First-principles data

clean Si(100) surface with the p(2×2) buckled-dimer reconstruction, one impact of a neutral 50 eV Ar atom, incident along the normal, on a line that passes 1.79 Å from Si at the top and 0.84 Å from Si 1.4 Å below the top, slab at 0 K by r2SCAN molecular dynamics (remark: one trajectory, not a mean) => deepest penetration of the argon projectile beneath the uppermost slab atom (negative if it stays above that atom) 2.78 angstrom, minimum projectile–Si distance along the trajectory 1.51 angstrom, maximum Si recoil energy in the slab 12.03 eV
amorphous InGaZnO4 with a low mass density of 5.24 g cm⁻³, In atom (bonded to 5 O at 2.06 to 2.33 Å), quenched sample no. 5, free of defects by HSE06 on r2SCAN geometries (remark: such values missed their lab check, which had only other elements; a learned potential made the glass; the sign means little, as η is near 1) => ¹¹⁵In quadrupole coupling C_Q (eQV_zz/h) -258 MHz
nickel disilicide [Fm-3m], free-standing (111) nanofilm (thickness 4.04 nm), 39 atomic planes, Si termination top and bottom, bulk-truncated d12(Si–Ni) = 0.78 Å, 300 K, I ∥ [1-21] by PBEsol on rescaled r2SCAN geometries (remark: not checked against measurements) => conductance per unit width in the ballistic limit 26.9 G₀/nm, area-specific ballistic conductance G_bal/A 0.514 ×10¹⁵ S/m², ratio of ballistic conductance per cross-sectional area to that of the bulk 0.845, electrical conductivity normalized to the bulk value for the same constant relaxation time 0.695
H⁻ production by DEA to gas-phase CHClI with CClI as the neutral fragment by CCSD(T)//ωB97X-D3(BJ) (remark: not checked against measurements) => thermochemical threshold Eth(0 K) 2.99 eV
one added water molecule (whole or as two hydroxyls) in amorphous In-Ga-Zn oxide (In:Ga:Zn = 2:1:3), at a site beside a void where it rests at charge 0 as two hydroxyls, with O bonded to Zn at 2.01 Å, In at 2.18 Å, In at 2.30 Å, and O bonded to Zn at 1.92 Å, In at 2.13 Å, Fermi level at the conduction band minimum, against water vapour by HISS (remark: a learned potential made the glass; not checked against measurements, and a related check on crystals missed; without dispersion; one site in one model) => charged-state formation energy (q = 0) -1.02 eV
CH(ads) on CoSi(100) with Co/Si termination by rev-vdW-DF2 (remark: this method missed its lab check) => E_form using CH4 gas and H2 gas as references 1.26 eV
a-InGaZnO (In:Ga:Zn = 2:3:1), nearest metal to an H on metal at an O vacancy holding one H (charge -1; with two electrons trapped on metals) by LAK ΔSCF on r2SCAN geometries (remark: not checked against measurements; a learned potential made the glass; without the cell's charged background, about 0.2 eV higher per unit of positive charge; most sites may ionize in a larger cell; some sites include a lasting rearrangement of the glass; most sites are probably less stable than at charge +1) => Ga 2p XPS binding-energy shift from the element's average in the defect-free film (mean over 6 Ga-occupied sites) -0.10 eV, lower end of the range of Ga 2p binding-energy shifts ΔEb at 6 Ga sites (zero at the Ga mean of the film without defects) -0.45 eV, Ga 2p core-level binding energy shift relative to the Ga average in the defect-free film (maximum over 6 sites where the atom is Ga) 0.28 eV
hafnon (hafnium silicate), titanium at the hafnium position complexed with the hydrogen interstitial (Ti(Hf)–H(i)), charge +1, C1 symmetry, local vibrational mode: the highest of 4, mainly a stretch of O-H by PBEsol at r2SCAN's lattice => harm. freq. 3097 cm^-1
gas-phase ion-pair formation e⁻ + NbMe → Nb⁺ + CH3⁻ + e⁻ by PBE0-D3(BJ)//ωB97X-D3(BJ) (remark: not checked against measurements; an atom's spin-orbit lowering may be too small) => thermochemical threshold Eth(0 K) 9.42 eV
B20 PtAl [P213], r2SCAN structure by HSE06 + Boltzmann transport with a constant mean free path (remark: the same calculation in r2SCAN missed its lab check) => Hall carrier concentration nH at 295 K (from the magnitude of the mean RH) 0.399 ×10²² cm⁻³, μ_Hall/ℓ (T = 295 K, MFP ℓ in nm) 4.01 cm2/V·s
[Hg(NH3)3(H2O)2]2+ (solvent: water), trig. bipyramidal, 2S + 1 = 1 by ωB97M-V/SMD//B3LYP-D4 with no outer waters => HOMO energy -10.893 eV, LUMO eigenvalue (state may have diffuse character) 0.144 eV, ΔE_solv (continuum model) -839.1 kJ mol⁻¹, electric dipole moment μ (centre-of-mass origin) 0.73 D
gaseous IrOBr⁺, doublet, cation of: bromooxoiridium by ωB97M-V//ωB97X-D3(BJ) => ΔEel(doublet → quartet) 0.31 eV
CH3C(CH2)(CH3)N(ads) on β-Mo2N(001) (Mo/N-term.) by rev-vdW-DF2 (remark: this method missed its lab check) => formation energy relative to CH4(g), NH3(g) and H2(g) 1.77 eV
surface step H2O* + I* → HI* + OH* on the (110) face of molybdenum by RPBE//rev-vdW-DF2 => Ea relative to separately adsorbed reactants 1.42 eV
a-InGaZnO (In:Ga:Zn = 4:2:3), In atom (neighbours O at 2.08, 2.11, 2.14, 2.14 and 2.24 Å; nearest metal In at 3.19 Å), quenched sample no. 3, free of defects by HSE06 ΔSCF on r2SCAN geometries (remark: not checked against measurements; a learned potential made the glass) => In 3d XPS binding energy shift vs. the mean over In atoms in the defect-free film 0.01 eV
4H-SiC [P63mc], vacancy of Si, in its lowest form at each charge by r2SCAN meta-GGA (remark: the spin is unsure; not checked against measurements) => relaxation volume ΔV_rel of the 0 charge state 3.3 Å3, dE_f/dε for biaxial strain in the (001) plane, tension positive, q = 0 -85 meV/%, dE_f/dε for uniaxial stress ∥ [100] (ε > 0 in tension, q = 0, min. over orientations) -51 meV/%, maximum ∂E_form/∂ε over orientations, uniaxial tension along [100] with lateral relaxation, charge state 0 -26 meV/%
SiH(OH)2-NHSiH3 + HF reaction in water (Si–N bond breaking, silicon nitride cluster model), associative alternative to the lowest reaction path identified, at 1 M etchant with 3 more explicit waters by LC-ωPBE-D3(BJ)/SMD//B3LYP-D4 (remark: this method missed its lab check; ωB97M-V's Si-N barriers are far below those from measured etch rates) => overall free-energy barrier ΔG‡ (25 °C, largest climb from the reactants or any earlier minimum) 62.4 kJ mol⁻¹
water-induced Si–Si bond scission in the Si(SiH3)2(OH)-SiH3 cluster model of silicon in aqueous solution, associative mechanism, in pure water, 6 extra water molecules treated explicitly by ωB97M-V/C-PCM//B3LYP-D4 (remark: this method missed its lab check; in ωB97M-V/SMD it lies below a neighboring minimum, so is no barrier from that side) => free energy of the H-transfer transition state TS3 relative to the isolated reactants at 25 °C 90.6 kJ mol⁻¹
NH3 adsorbed on amorphous SiO2 with 4.1 F per nm², coverage 0.69 per nm², intact by r2SCAN+rVV10 (remark: not checked against measurements; one small patch, and a learned potential made the glass; the surface is metastable, as it has a lower form) => E_ads (negative for stable adsorption) -0.60 eV
V grown pseudomorphically on fcc Co(100) by rev-vdW-DF2 (remark: the same calculation in r2SCAN+rVV10 missed its lab check on wetting; the program warned about an electronic state) => cohesive energy per atom of the first monolayer on the substrate, including film–substrate bonding, vs. free atoms (positive = bound) 5.47 eV
hafnium indium carbide MAX phase [P63/mmc], crystal structure from r2SCAN by GGA-PBEsol => (ρ₀λ)_a, constant mean free path 15.4 ×10⁻¹⁶ Ω m², product of bulk resistivity and electron mean free path for current along c, with constant mean free path 64.5 ×10⁻¹⁶ Ω m², resistivity × mean free path (constant MFP, based on direction-averaged conductivity) 20.7 ×10⁻¹⁶ Ω m²
CH3CH2CH2(a) → CH3CH2CH(a) + H(a) on the Si-terminated (10-12) face of TaSi2 by harmonic transition-state theory on rev-vdW-DF2 (remark: this method missed its lab check on barriers) => decadic logarithm of the forward rate coefficient in s⁻¹ at 200 °C 6.0, decadic logarithm of the forward rate coefficient in s⁻¹ at 300 °C 7.2, decadic logarithm of the forward rate coefficient in s⁻¹ at 400 °C 8.0, log10 of the site-normalized backward rate constant in s⁻¹ at unit coverages, 300 °C 8.1
gaseous AuMe(PH3), name: methyl(phosphine)gold by binary-encounter-Bethe (BEB) theory on Hartree-Fock orbitals with an ωB97M-V threshold (remark: not checked against measurements; Hartree-Fock's electronic state may differ from DFT's) => total ionization cross section at an incident electron energy of 70 eV 13.7 Å², total ionization cross section at an incident electron energy of 100 eV 13.2 Å², total ionization cross section at an incident electron energy of 200 eV 10.5 Å², total ionization cross section at an incident electron energy of 500 eV 6.19 Å², total ionization cross section at an incident electron energy of 1000 eV 3.76 Å²
splitting of surface-bound AlCl into adsorbed aluminum and chlorine atoms on W(110) by r2SCAN+rVV10//rev-vdW-DF2 (remark: this method puts whole depositions too far uphill) => reaction energy relative to isolated adsorbed species, without coadsorbate interactions -0.20 eV